Within r2SCAN, ZrGaSi2 in Pmma is found to have a net spin moment of 0.00 μ_B/atom.
Within r2SCAN, Er2LuC2 in R-3m (remark: 4f moments left out) is found to have a net spin moment of 0.00 μ_B/atom.
Within r2SCAN, Ba2PtSiO6 in Pnma is found to have a net spin moment of 0.00 μ_B/atom.
TiTaFe4Sn2 in P4/mmm was studied in r2SCAN, where its net spin moment equals 0.00 μ_B/atom.
ThMnSiTe in Pmmn was studied in r²SCAN+rVV10, where its net spin moment equals 0.00 μ_B/atom.
Y4C6N2(N2)3(CN2)6 in P1 was studied in r²SCAN+rVV10 (remark: the magnetic order is undecided), where its net spin moment equals 0.00 μ_B/atom.
Within r2SCAN, ZrWO4 in C2/m is found to have a net spin moment of 0.00 μ_B/atom.
Be4SiN4 in P63mc was studied in r2SCAN, where its net spin moment equals 0.00 μ_B/atom.